Mg$_7$Sc (space group Fm$\bar{3}$m, cubic), neutral scandium vacancy defect (VSc), 64-atom cell
functional: r2SCAN-L
density of states N(E) averaged over approximately E$_F$ ± 0.4 eV: 0.692 states/eV per atom

La$_4$Pt$_3$Au (space group Pmm2, orthorhombic)
functional: HSE06 hybrid DFT
density of states N(E) averaged over approximately E$_F$ ± 0.4 eV: 0.655 states/eV per atom

dihafnium sulfide (space group P6$_3$/mmc, hexagonal), palladium substitutional on hafnium (PdHf), 2.08% Pd
functional: r2SCAN meta-GGA
density of states N(E) averaged over approximately E$_F$ ± 0.4 eV: 0.380 states/eV per atom

SrMg$_7$Al$_5$ (space group Cm, monoclinic), neutral magnesium vacancy defect (VMg) (next to 5 Al, 8 Mg and 1 Sr), 26-atom cell
functional: r2SCAN meta-GGA
density of states N(E) averaged over approximately E$_F$ ± 0.4 eV: 0.387 states/eV per atom